crystal, space group, system, functional, ΔM_tot per vacancy [μ_B]
CuCd2AlTe4, I-42m, neutral Te vacancy, r2SCAN+rVV10, 0.00
Al2GeO5, Pnnm, neutral v_Al center, r2SCAN meta-GGA, 1
Si2BP, I-42d, neutral v_Si center, r2SCAN meta-GGA, 0.00
In2ZnAg2S5, Cm, neutral v_S center, r2SCAN+rVV10, 0.00